formula  system  functional  remark  mean energy of the second-lowest majority-spin Nb d level in the conduction band (above the valence band edge) [eV]  bottom of the second-lowest majority-spin Nb d level in the conduction band (above the valence band edge) [eV]  top of the second-lowest majority-spin Nb d level in the conduction band (above the valence band edge) [eV]  filling of the second-lowest majority-spin Nb d level in the conduction band [%]  share on Nb of the second-lowest majority-spin Nb d level in the conduction band [%]
orthorhombic MgZnO₂ (Pmc2₁) doped with Nb at 3.12% of the Zn sites, i.e. 6.6×10²⁰ Nb per cm³  ordered alloy, periodic array of neutral dopants, at the undoped r2SCAN lattice, no spin-orbit coupling  LAK on r2SCAN geometries  not checked against measurements  5.01  4.88  5.13  0.0  59